{"formula": "ScZrZn₂", "sg": "Cmcm, orthorhombic", "xc": "PET-OMAD-S (machine-learned potential)", "remark": "without LO-TO splitting", "highest phonon wavenumber at q = 0 (without LO–TO splitting) [cm^-1]": 252}
{"formula": "HfZrPd₄In₂", "sg": "P6̄m2, hexagonal", "xc": "PBEsol", "remark": "without LO-TO splitting", "highest phonon wavenumber at q = 0 (without LO–TO splitting) [cm^-1]": 207}
{"formula": "BaLaPd2P2", "sg": "P-3m1", "xc": "MACE-MPA-0 (machine-learned potential)", "remark": "without LO-TO splitting", "highest phonon wavenumber at q = 0 (without LO–TO splitting) [cm^-1]": 230}
{"formula": "La2CrAl3", "sg": "P63/mmc", "xc": "PBEsol", "remark": "without LO-TO splitting", "highest phonon wavenumber at q = 0 (without LO–TO splitting) [cm^-1]": 313}
{"formula": "Ag₃ZnIn₈", "sg": "Pm3̄m, cubic", "xc": "PBEsol", "remark": "without LO-TO splitting", "highest phonon wavenumber at q = 0 (without LO–TO splitting) [cm^-1]": 158}
{"formula": "Ba₃LaAg₄", "sg": "P4/mmm, tetragonal", "xc": "PBEsol", "remark": "without LO-TO splitting", "highest phonon wavenumber at q = 0 (without LO–TO splitting) [cm^-1]": 106}
{"formula": "CsRbOsO₄", "sg": "I4̄, tetragonal", "xc": "SevenNet-0+D3(BJ) (machine-learned potential)", "remark": "doubtful: it relaxed to a cell whose proportions differ from the given one's by over 8%; without LO-TO splitting", "highest phonon wavenumber at q = 0 (without LO–TO splitting) [cm^-1]": 811}
{"formula": "Ag₂CuInS₄", "sg": "I4̄, tetragonal", "xc": "PBEsol", "remark": "without LO-TO splitting", "highest phonon wavenumber at q = 0 (without LO–TO splitting) [cm^-1]": 313}
{"formula": "YBiSe", "sg": "P4/nmm, tetragonal", "xc": "PBEsol", "remark": "without LO-TO splitting", "highest phonon wavenumber at q = 0 (without LO–TO splitting) [cm^-1]": 178}
{"formula": "Cs₂ZrCl₄Br₂", "sg": "C2/m, monoclinic", "xc": "PBEsol", "remark": "without LO-TO splitting", "highest phonon wavenumber at q = 0 (without LO–TO splitting) [cm^-1]": 298}
{"formula": "Hf₅TaC₆", "sg": "C2/m, monoclinic", "xc": "PBEsol", "remark": "without LO-TO splitting", "highest phonon wavenumber at q = 0 (without LO–TO splitting) [cm^-1]": 709}
{"formula": "LaAgCuGe₂", "sg": "I4̄m2, tetragonal", "xc": "SevenNet-0 (machine-learned potential)", "remark": "without LO-TO splitting", "highest phonon wavenumber at q = 0 (without LO–TO splitting) [cm^-1]": 208}
{"formula": "Ni₄Au₃", "sg": "I4/mmm, tetragonal", "xc": "PBEsol", "remark": "without LO-TO splitting", "highest phonon wavenumber at q = 0 (without LO–TO splitting) [cm^-1]": 252}
{"formula": "AgCu₂Zn₃", "sg": "P4/mmm, tetragonal", "xc": "WC", "remark": "without LO-TO splitting", "highest phonon wavenumber at q = 0 (without LO–TO splitting) [cm^-1]": 245}
{"formula": "CaNi₂Ga", "sg": "P6₃/mmc, hexagonal", "xc": "PBEsol", "remark": "without LO-TO splitting", "highest phonon wavenumber at q = 0 (without LO–TO splitting) [cm^-1]": 276}
{"formula": "IrNiSi", "sg": "F4̄3m, cubic", "xc": "PET-OMat-S (machine-learned potential)", "remark": "without LO-TO splitting", "highest phonon wavenumber at q = 0 (without LO–TO splitting) [cm^-1]": 393}
{"formula": "InGa₃TeSe₃", "sg": "Cm, monoclinic", "xc": "MACE-MPA-0+D3(BJ) (machine-learned potential)", "remark": "without LO-TO splitting", "highest phonon wavenumber at q = 0 (without LO–TO splitting) [cm^-1]": 272}
{"formula": "ordered Cd₀.₈Hg₀.₂Se", "sg": "R3m, rhombohedral", "xc": "MACE-MPA-0+D3(BJ) (machine-learned potential)", "remark": "without LO-TO splitting", "highest phonon wavenumber at q = 0 (without LO–TO splitting) [cm^-1]": 191}
{"formula": "MgBeSe₂", "sg": "Cm, monoclinic", "xc": "PBEsol", "remark": "without LO-TO splitting", "highest phonon wavenumber at q = 0 (without LO–TO splitting) [cm^-1]": 506}
{"formula": "Y₂IrNi", "sg": "Amm2, orthorhombic", "xc": "PBEsol", "remark": "without LO-TO splitting", "highest phonon wavenumber at q = 0 (without LO–TO splitting) [cm^-1]": 184}
{"formula": "Y₃Sb₂Te", "sg": "P3̄m1, trigonal", "xc": "PBEsol", "remark": "without LO-TO splitting", "highest phonon wavenumber at q = 0 (without LO–TO splitting) [cm^-1]": 181}
{"formula": "Zr2NiCu", "sg": "P21/m", "xc": "PBEsol", "remark": "without LO-TO splitting", "highest phonon wavenumber at q = 0 (without LO–TO splitting) [cm^-1]": 220}
{"formula": "InNiO₃", "sg": "R3c, rhombohedral", "xc": "PET-OMat-S (machine-learned potential)", "remark": "without LO-TO splitting", "highest phonon wavenumber at q = 0 (without LO–TO splitting) [cm^-1]": 550}
{"formula": "Ru₂Ir₃Co₂", "sg": "C2/m, monoclinic", "xc": "PBEsol", "remark": "without LO-TO splitting", "highest phonon wavenumber at q = 0 (without LO–TO splitting) [cm^-1]": 239}